Simulation summary

According to HISS, substitutional N on an O site near the amorphous HfO2/amorphous In2O3 interface (2.3 Å into the a-In2O3 from interface 1) (remark: one site in one model; includes a wider rearrangement of the stack; an unsure charge correction; its depth differs with its charge; the same calculation in HSE06 missed its lab check) has a transition level above valence band of amorphous In2O3 (+7/+5) of 1.73 eV.